crystal & space group & case & functional & remark & result & expt. \\
\hline
wittichenite (Cu₃BiS₃) & - & - & HSE06 hybrid DFT & - & theoretical band-gap energy 1.55 eV & optical gap 1.4 eV (direct forbidden Tauc fit, optical absorption) \\
Al₄BeB₂O₁₀ & P1̄ & - & r2SCAN meta-GGA & - & shear modulus G 169 GPa; elastic modulus (E) 412 GPa & - \\
Bi₃Zr₂Sc₃(0001) surface & P6₃/mcm & - & r2SCAN meta-GGA & on (0001), next to Zr & r2SCAN activation energy for CH₄ dissociation from the gas phase 0.23 eV; dissociation barrier of adsorbed CH₄ (r2SCAN) 0.44 eV; transition-state energy ETS for dissociative adsorption of CH₄ (r²SCAN) 0.23 eV & - \\
Th3Rh3Sb4 & I-43d & (110) surface & r2SCAN meta-GGA & on (110), next to Rh and Th & DFT-r2SCAN energy of side-by-side CH₄ dissociation products 0.43 eV & - \\
Fe₂YbGe₂ & I4/mmm & - & r2SCAN meta-GGA & - & atomic volume 16.8 A^3/atom & - \\
RaSiO₃ & C2/c & nitrogen replacing oxygen & r2SCAN, against HSE06's band edges & - & depth of the defect's deepest level from the nearer band edge 2.37 eV; photon energy ħω_max at the maximum of the defect emission band 2.21 eV; classical capture barrier height in the configuration coordinate diagram 1.05 eV & - \\
Al₂LaN₃(010) surface & Cmc2₁ & - & r2SCAN meta-GGA & - & specific surface energy 1.45 J/m^2 & - \\
Li8NbO6 & P-1 & - & r2SCAN meta-GGA & - & mass density 3.13 g/cm3; energy relative to the most stable decomposition products 57 meV per atom; atomisation energy per atom 4.59 eV atom⁻¹ & - \\
Ir₈Ta(110) surface & I4/mmm & - & r2SCAN meta-GGA & - & specific surface energy 2.99 J/m^2 & - \\
Co₃MnTaSc(101̄1) surface & R3m & - & r2SCAN meta-GGA & - & specific surface energy 2.31 J/m^2 & - \\
GaSr₃NaAs₂Te₂ & P2₁/c & - & r2SCANh & - & theoretical band-gap energy 1.96 eV & - \\
Pb2PtSe2 & P1 & (010) surface & r2SCAN meta-GGA & - & specific surface energy 0.10 J/m^2 & - \\
AlGaO₃ & P2₁/c & - & HSE06 hybrid DFT & - & formation enthalpy -2.53 eV atom⁻¹ & - \\
IrPSe & P2₁3 & - & r2SCAN+rVV10 & - & B0 193 GPa & - \\
W₃Te₂Se₄ & Cm & - & G0W0@r2SCAN & - & theoretical difference between the direct and fundamental G0W0 band gaps without excitonic effects 0.25 eV & - \\
Cu₅La₄Sr₆Ba₁₀O₁₀N₁₀ & Immm & - & DFT (PBEsol) & - & atomic volume 19.0 A^3/atom & - \\
NaY2Al3Hf2O12 & I41/acd & - & HSE06 hybrid DFT & - & theoretical band-gap energy 6.24 eV & - \\
As₂SeS₂(401) surface & C2/m & - & r2SCAN+rVV10 & - & specific surface energy 0.20 J/m^2 & - \\
Hg₆Y₃Na₂Rb & P4/nmm & - & r2SCAN+rVV10 & - & B0 44 GPa & - \\
Ti4Ni11Pt & C2/m & - & r2SCAN meta-GGA & - & mass density 9.12 g/cm3; energy relative to the most stable decomposition products 9 meV per atom; atomisation energy per atom 5.23 eV atom⁻¹; electronic DOS g(EF) 0.16 per eV per atom & - \\
MoC & I41md & (001) surface & DFT-LDA & - & specific surface energy 3.28 J/m^2 & - \\
SnF₃ & R3̄ & - & r2SCAN meta-GGA & - & formation enthalpy -2.58 eV atom⁻¹ & - \\
SnYbCl₄ & P2/m & - & r2SCAN meta-GGA & - & shear modulus G 6 GPa; elastic modulus (E) 16 GPa & - \\
InCs₂BTe₅ & Pc & - & r2SCAN+rVV10 & - & atomic volume 40.4 A^3/atom & - \\
YPb₆Te₇ & R3̄ & hydrogen interstitial & r2SCAN+rVV10 & - & H-induced change in net cell magnetic moment (one atom added) 0.00 μ_B & - \\
ZrFe2Si2 & I4/mmm & - & r2SCAN meta-GGA & - & atomic volume 14.2 A^3/atom & - \\
Ni₂₅Y₃ & P3̄m1 & - & r2SCAN meta-GGA & - & atomic volume 12.4 A^3/atom & - \\
CsTa8Si2Te8 & P4/m & - & r2SCAN+rVV10 & - & theoretical band-gap energy 0.00 eV & - \\
TaMgLaPbO₆ & R3 & - & r2SCAN meta-GGA & - & formation enthalpy -2.94 eV atom⁻¹ & - \\
Mn₂Pb₂O₇(110) surface & Fd3̄m & - & r2SCAN meta-GGA & - & specific surface energy 0.77 J/m^2 & - \\
KBaGd2ONI4 & C2/m & - & HSE06 hybrid DFT & - & theoretical band-gap energy 1.90 eV & - \\
FeIrGaGe & F-43m & (221) surface & r2SCAN meta-GGA & - & specific surface energy 0.99 J/m^2 & - \\